* Y6GaAs2Se3 (space group C2/m, #12), Ga_Se[0] (site 1 of 2), 36-atom cell: DFT (r2SCAN) density of states within about 0.4 eV of the Fermi level 0.279 states/eV per atom
* Ba2VSe3S (space group P21, #4): PET-OMat-S (machine-learned potential) volume 31.0 Å³/atom
* ordered TlBr0.8I0.2 (space group I4/mmm, #139), (110) surface plane, 10.0 Å film: DFT (r2SCAN) ionization potential 5.45 eV
* Sc3Si5 (space group P31m, #157), V_Si[0] (3-fold site), 24-atom cell, Sc-rich: DFT (PBEsol) formation energy 0.08 eV
* ZrNi2Si2 (space group P4/nmm, #129), (100) surface plane, 5.7 Å film: OFR2 density of states within about 0.2 eV of the Fermi level 0.616 states/eV per atom
* MgAuSb (space group I-4m2, #119), V_Mg[0], under -2% of biaxial strain in the (001) plane, 24-atom cell, from the pure elements: r2SCAN+D3(BJ) (remark: doubtful: it includes the strain energy of another functional's geometry) formation energy 0.90 eV
* MgAlGaS2Se2 (space group P1, #1): PET-OMAD-S (machine-learned potential) volume 23.3 Å³/atom
* Ga3PAs2, slab cut parallel to the (010) plane, about 10 Å thick ({10-10} on the underlying hexagonal axes), with Bi for the outermost As: DFT (PBEsol) (remark: doubtful) work function 3.55 eV